r2SCAN ΔSCF on r2SCAN+rVV10 geometries predicts that a surface Cu atom (bonded to H and 9 Cu; 0.1 Å above the adsorbate-free surface's top heavy atom; one of 3 alike) beside the adsorbed product of the step Et* → CH2=CH2* + H* (earlier: Et is adsorbed alone) on clean Cu(111) surface (areal coverage of 1.14 per square nanometer) (remark: the product may have lower forms) has a core-level Cu 2p3/2 binding energy (from the Fermi level, calibrated to one measured line) of 932.70 eV, a core-level Cu 2p3/2 binding-energy shift (relative to the substrate's own line) of -0.11 eV, an initial-state part of the Cu 2p3/2 shift (relative to the substrate's own line) of -0.13 eV and a final-state (screening) part of the Cu 2p3/2 shift (relative to the substrate's own line) of 0.02 eV.